DFT results

[SevenNet-0 (machine-learned potential)] Mo3W2Ru (P4/mmm, no. 123): volume = 16 Å³/atom
[SOGGA] SrSnN2 (I-42d, no. 122): volume = 17 Å³/atom